Computed values

We ran DFT (PBEsol) on a neutral La vacancy (14-fold site) in La3Pd [Cmcm] (24-atom cell) and found that its DOS within ~0.4 eV of E_F is 1.308 states/eV per atom.